Calculated properties

GdBeAlO4 [Pnma] by DFT-r2SCAN -> volume 9.8 Å³/atom
Sb2OSe2 [C2/m] by r2SCAN+D4 -> volume 24.1 Å³/atom